Calculated properties

r2SCAN meta-GGA run on LaMnGa4 [Cmcm] finished: absolute value of the nuclear quadrupole coupling constant of manganese = 23.6 MHz, frequency of the uppermost Mn NQR line = 7.06 MHz
r2SCAN meta-GGA run on Zn12InAl6 [R-3m] finished: absolute value of the nuclear quadrupole coupling constant of aluminum = 2.29 MHz, frequency of the uppermost Al NQR line = 0.616 MHz
r2SCAN meta-GGA run on HfTiNi4Al2 [P4/mmm] finished: absolute value of the nuclear quadrupole coupling constant of titanium = 5.12 MHz, frequency of the uppermost Ti NQR line = 1.10 MHz, EFG tensor eigenvalue Vzz for Ni = -0.36 ×10²¹ V/m², asymmetry parameter of the electric field gradient at Ni = 0.43, absolute value of the nuclear quadrupole coupling constant of nickel = 1.42 MHz, frequency of the uppermost Ni NQR line = 0.731 MHz
r2SCAN meta-GGA run on MoPt2GeSi2 [Pmc2_1] finished: absolute value of the nuclear quadrupole coupling constant of germanium = 36.5 MHz, frequency of the uppermost Ge NQR line = 5.95 MHz
r2SCAN meta-GGA run on CaPd4 [I4/m] finished: absolute value of the nuclear quadrupole coupling constant of palladium = 65.8 MHz, frequency of the uppermost Pd NQR line = 19.7 MHz
r2SCAN meta-GGA run on Pd4Au3Zn [I4/mmm] finished: absolute value of the nuclear quadrupole coupling constant of zinc = 1.97 MHz, frequency of the uppermost Zn NQR line = 0.590 MHz
r²SCAN+U run on strontium cobaltate [R-3m] finished: absolute value of the nuclear quadrupole coupling constant of cobalt = 172 MHz, frequency of the uppermost Co NQR line = 36.9 MHz, EFG tensor eigenvalue Vzz for O = 14.0 ×10²¹ V/m², asymmetry parameter of the electric field gradient at O = 0.23, absolute value of the nuclear quadrupole coupling constant of oxygen = 8.64 MHz, frequency of the uppermost O NQR line = 2.57 MHz
r²SCAN+rVV10 run on Cs2KInSb2 [Ibam] finished: absolute value of the nuclear quadrupole coupling constant of potassium = 3.29 MHz, frequency of the uppermost K NQR line = 1.81 MHz, EFG tensor eigenvalue Vzz for In = -0.60 ×10²¹ V/m², asymmetry parameter of the electric field gradient at In = 0.77, absolute value of the nuclear quadrupole coupling constant of indium = 11.1 MHz, frequency of the uppermost In NQR line = 1.76 MHz
r2SCAN meta-GGA run on La2ZnO2 [I4/mmm] finished: absolute value of the nuclear quadrupole coupling constant of zinc = 33.3 MHz, frequency of the uppermost Zn NQR line = 9.99 MHz, EFG tensor eigenvalue Vzz for O = 0.58 ×10²¹ V/m², asymmetry parameter of the electric field gradient at O = 0.00, absolute value of the nuclear quadrupole coupling constant of oxygen = 0.362 MHz, frequency of the uppermost O NQR line = 0.109 MHz
r²SCAN+rVV10 run on NaBa3NbS6 [R-3c] finished: absolute value of the nuclear quadrupole coupling constant of barium = 40.3 MHz, frequency of the uppermost Ba NQR line = 21.2 MHz, EFG tensor eigenvalue Vzz for Nb = -0.43 ×10²¹ V/m², asymmetry parameter of the electric field gradient at Nb = 0.00, absolute value of the nuclear quadrupole coupling constant of niobium = 3.35 MHz, frequency of the uppermost Nb NQR line = 0.559 MHz
r²SCAN+rVV10 run on RbH2ICl8 [P-1] finished: absolute value of the nuclear quadrupole coupling constant of hydrogen = 0.154 MHz, frequency of the uppermost H NQR line = 0.116 MHz, EFG tensor eigenvalue Vzz for I = -3.48 ×10²¹ V/m², asymmetry parameter of the electric field gradient at I = 0.62, absolute value of the nuclear quadrupole coupling constant of iodine = 57.9 MHz, frequency of the uppermost I NQR line = 16.3 MHz
r2SCAN meta-GGA run on Hf3CoAl3Ge2 [P-62m] finished: absolute value of the nuclear quadrupole coupling constant of cobalt = 6.86 MHz, frequency of the uppermost Co NQR line = 1.47 MHz, EFG tensor eigenvalue Vzz for Al = -2.24 ×10²¹ V/m², asymmetry parameter of the electric field gradient at Al = 0.25, absolute value of the nuclear quadrupole coupling constant of aluminum = 7.95 MHz, frequency of the uppermost Al NQR line = 2.36 MHz
r2SCAN meta-GGA run on lanthanum calcium borate [C2] finished: absolute value of the nuclear quadrupole coupling constant of lanthanum = 49.7 MHz, frequency of the uppermost La NQR line = 10.5 MHz
r2SCAN meta-GGA run on HfNi5As [P4/mmm] finished: absolute value of the nuclear quadrupole coupling constant of arsenic = 62.1 MHz, frequency of the uppermost As NQR line = 31.0 MHz
r²SCAN+U run on NaCo2(SeO4)2(OH)·H2O [Cm] finished: absolute value of the nuclear quadrupole coupling constant of cobalt = 96.7 MHz, frequency of the uppermost Co NQR line = 19.0 MHz
r2SCAN meta-GGA run on ZrTi2Ir3 [P4/mmm] finished: absolute value of the nuclear quadrupole coupling constant of titanium = 6.47 MHz, frequency of the uppermost Ti NQR line = 1.39 MHz
r²SCAN+rVV10 run on BaMn2Bi2 [I4/mmm] finished: absolute value of the nuclear quadrupole coupling constant of manganese = 11.2 MHz, frequency of the uppermost Mn NQR line = 3.36 MHz, EFG tensor eigenvalue Vzz for Bi = 3.78 ×10²¹ V/m², asymmetry parameter of the electric field gradient at Bi = 0.00, absolute value of the nuclear quadrupole coupling constant of bismuth = 38.6 MHz, frequency of the uppermost Bi NQR line = 6.43 MHz
r²SCAN+rVV10 run on LiBa2AlS4 [P21/m] finished: absolute value of the nuclear quadrupole coupling constant of aluminum = 1.61 MHz, frequency of the uppermost Al NQR line = 0.459 MHz
r2SCAN meta-GGA run on RbNa2AuO2 [Pnnm] finished: absolute value of the nuclear quadrupole coupling constant of sodium = 6.96 MHz, frequency of the uppermost Na NQR line = 3.50 MHz, EFG tensor eigenvalue Vzz for O = 10.8 ×10²¹ V/m², asymmetry parameter of the electric field gradient at O = 0.09, absolute value of the nuclear quadrupole coupling constant of oxygen = 6.71 MHz, frequency of the uppermost O NQR line = 2.01 MHz
r2SCAN meta-GGA run on RaPtTeO6 [P312] finished: absolute value of the nuclear quadrupole coupling constant of oxygen = 7.90 MHz, frequency of the uppermost O NQR line = 2.19 MHz
r2SCAN meta-GGA run on NaGd2TaO6 [P2_1/c] finished: absolute value of the nuclear quadrupole coupling constant of gadolinium = 598 MHz, frequency of the uppermost Gd NQR line = 343 MHz, EFG tensor eigenvalue Vzz for Ta = -10.4 ×10²¹ V/m², asymmetry parameter of the electric field gradient at Ta = 0.78, absolute value of the nuclear quadrupole coupling constant of tantalum = 796 MHz, frequency of the uppermost Ta NQR line = 159 MHz
r²SCAN+U+rVV10 run on VNICl3 [P-1] finished: absolute value of the nuclear quadrupole coupling constant of nitrogen = 0.869 MHz, frequency of the uppermost N NQR line = 0.718 MHz, EFG tensor eigenvalue Vzz for I = 152 ×10²¹ V/m², asymmetry parameter of the electric field gradient at I = 0.02, absolute value of the nuclear quadrupole coupling constant of iodine = 2536 MHz, frequency of the uppermost I NQR line = 761 MHz
r²SCAN+rVV10 run on NaSrIrCl6 [P-31c] finished: absolute value of the nuclear quadrupole coupling constant of strontium = 31.3 MHz, frequency of the uppermost Sr NQR line = 5.22 MHz, EFG tensor eigenvalue Vzz for Cl = 19.1 ×10²¹ V/m², asymmetry parameter of the electric field gradient at Cl = 0.28, absolute value of the nuclear quadrupole coupling constant of chlorine = 37.7 MHz, frequency of the uppermost Cl NQR line = 19.1 MHz
r2SCAN meta-GGA run on Sr2Au8Bi [C2/m] finished: absolute value of the nuclear quadrupole coupling constant of bismuth = 459 MHz, frequency of the uppermost Bi NQR line = 76.4 MHz